Calculated properties

Formula	Space group	System	Method	Remark	Result
N<sub>2</sub>H<sub>4</sub> on hydroxylated monoclinic ZrO<sub>2</sub>(-111) with 4.5 bridging OH per nm²	-	not dissociated, surface concentration 0.75E14 cm-2	r2SCAN+rVV10	not checked against measurements	E<sub>ad</sub> (negative values indicate attraction to the surface) -1.40 eV
ZnEt2 adsorbed on hydroxylated monoclinic HfO2(-111), with 2.3 terminal OH, 2.3 bridging OH and 2.3 H2O per nm²	-	coverage 0.76 per nm², intact	RPBE-D3//r2SCAN+rVV10	not checked against measurements	E<sub>ad</sub> (negative values indicate attraction to the surface) -0.65 eV
wurtzite AlN with 4.17% Sb on the cation sublattice	-	zero pressure, one Al<sub>46</sub>Sb<sub>2</sub>N<sub>48</sub> SQS	HSE06	not checked against measurements	unit-cell parameter a 3.119 Å; lattice parameter c 5.044 Å
bare α-Al2O3(0001)	-	surface Al atom (bonded to 3 O, and to O of the adsorbate; 0.3 Å above the adsorbate-free surface's top heavy atom) beside intact adsorbed EtOH, coverage 0.73 per nm²	r2SCAN+rVV10	-	smallest bonded Al–O distance 1.71 Å; largest bond length d(Al–O) 1.72 Å; d(Al–O_ads) 1.90 Å
gaseous B(OH)(OSiH3)2	-	-	ωB97X-D3(BJ)	-	dipole moment 0.68 D
NbPt<sub>3</sub>	Pmmn, #59	relaxed using the r2SCAN functional, a the shortest axis and b the longest	r2SCAN	-	G/A (ballistic) across (111) 0.504 ×10¹⁵ S/m²
tetragonal (P42/nmc) HfO<sub>2</sub> doped with 12.5 at.% Ce (cation basis)	-	Hf<sub>28</sub>Ce<sub>4</sub>O<sub>64</sub> SQS supercell, one configuration, matched to the polar phase's (001) plane at +2% biaxial strain, own lowest-energy orientation	r2SCAN	not checked against measurements; the tetragonal cell is distorted, and is tetragonal only on average	calculated band gap E<sub>g</sub> (counting any defect levels) 2.39 eV
pristine Cu(111)	-	ordered monolayer of the phosphonic acid C12H24F3O3P (R-PO(OH)2 → RPO3H* + ½ H2, R = 12,12,12-trifluorododecyl), 3.04 × 10¹⁴ molecules/cm², 1 per cell	rev-vdW-DF2	this kind of calculation missed its lab check	z<sub>max</sub>(molecules) − z<sub>max</sub>(uncoated surface), excluding H atoms 12.5 Å